DFT results

At the DFT-LDA level, Ti2SeS (space group Pmm2) (+1.2% biaxial strain in the (010) plane) shows an energy relative to the unstrained structure of 3.912 meV/atom and an avg. in-plane stress (+ = tension) of 3.678 GPa.
According to PET-OMat-S (machine-learned potential), Pt4S3Se3Te2 (space group Pm) (+1.6% uniaxial strain along [010], other dimensions held) (remark: doubtful: it relaxed to a cell whose proportions differ from the given one's by over 8%) has an energy relative to the unstrained structure of 2.382 meV/atom and a tension-positive uniaxial stress of 1.995 GPa.
At the PET-OMat-S (machine-learned potential) level, Ag3Cu3Sn2 (space group Pm) (+2% biaxial strain in the (001) plane) shows an energy relative to the unstrained structure of 2.432 meV/atom and an avg. in-plane stress (+ = tension) of 1.098 GPa.
According to MACE-MPA-0 (machine-learned potential), Ti2NBr (space group Pmm2) (+1.5% biaxial strain in the (001) plane) has an energy relative to the unstrained structure of 3.654 meV/atom and an avg. in-plane stress (+ = tension) of 2.615 GPa.
According to MACE-MPA-0 (machine-learned potential), NaTiSi2O6 pyroxene (space group C2/c) (-1.5% uniaxial strain along [100]) has an energy relative to the unstrained structure of 1.224 meV/atom and a tension-positive uniaxial stress of -2.265 GPa.
At the optB88-vdW level, TaNbW2S4Se4 (space group P-6m2) (+1.6% biaxial strain in the (0001) plane) (remark: doubtful: it includes the strain energy of another functional's geometry) shows an energy relative to the unstrained structure of -6.564 meV/atom.
According to PET-OMat-S (machine-learned potential), Ba2YCu3O8 (space group P4/mmm) (+2% biaxial strain in the (001) plane) has an energy relative to the unstrained structure of 8.692 meV/atom and an avg. in-plane stress (+ = tension) of 5.262 GPa.
According to SevenNet-l3i5 (machine-learned potential), Ga6AlP3As4 (space group R3m) (+2% biaxial strain in the (0001) plane, other dimensions held) has an energy relative to the unstrained structure of 8.508 meV/atom and an avg. in-plane stress (+ = tension) of 2.917 GPa.
According to MACE-MPA-0 (machine-learned potential), CuIn2Al3O8 (space group Cm) (-0.5% biaxial strain in the (001) plane) has an energy relative to the unstrained structure of 0.404 meV/atom and an avg. in-plane stress (+ = tension) of -1.135 GPa.
At the LAK level, InBP2 (space group P-4m2) (+2% biaxial strain in the (001) plane) shows an energy relative to the unstrained structure of 7.283 meV/atom and an avg. in-plane stress (+ = tension) of 3.259 GPa.
At the PET-MAD-S 1.6 (machine-learned potential) level, Ga3AlN3P (space group P3m1) (+4.5% shear strain between [0001] and [1-100]) shows an energy relative to the unstrained structure of 5.393 meV/atom and a shear stress σs of 2.827 GPa.
According to GGA-PBEsol, GaN (gallium nitride) (+4.5% shear strain between [1-100] and [0001]) has an energy relative to the unstrained structure of 6.610 meV/atom and a shear stress σs of 4.138 GPa.